Calculations on Co₇(CO₃)(P₂O₇)₃ (P1̄, no. 2) with r2SCAN+U yield an energy of formation of -2.0 eV/atom.